Computed values

We ran HSE06@PBE on Si₂GeN₄ (P2₁/m, #11) and found that its calculated largest eigenvalue gap in the neighborhood of the Fermi level is 5.264 eV and its calculated HOMO-LUMO gap is 5.264 eV.
We ran DFT (r2SCAN) on MoSiC₂ (P3m1, #156) and found that its DOS within ~0.4 eV of EF is 0.392 states/eV per atom.
We ran PBEsol+D3(BJ) on a free-standing 2D crystal of InSbTe₃ (R3m, #160) (3L) (remark: doubtful) and found that its DOS within ~0.2 eV of EF is 0.148 states/eV per atom.
When ordered W₀.₇₅Mo₀.₂₅S₀.₂₅Se₁.₇₅ (P3m1, #156) is calculated with HSE06@PBE, the calculated largest eigenvalue gap in the neighborhood of the Fermi level is 1.183 eV and the calculated HOMO-LUMO gap is 1.183 eV.